DFT results

When a Ge vacancy near the interface of GeO2 on Ge(001) (5.1 Å into the Ge from interface 1, at a site bonded to 4 Ge, Fermi level at the VBM of Ge, against Ge) is calculated with HSE06 (remark: one site in one model; a nearby site is lower; a lower state of another sort isn't counted; not checked against measurements), the E^f (q = -4) is 4.98 eV.